Simulation summary

an a-Mg0.7Al0.3O1.15 gate dielectric on 4H-SiC was studied in dielectric-dependent PBE0 (remark: a learned potential made the glass), where its theoretical insulator gap equals 6.147 eV. an a-AlScO3 gate dielectric on 4H-SiC was studied in dielectric-dependent PBE0 (remark: a learned potential made the glass), where its theoretical insulator gap equals 6.533 eV.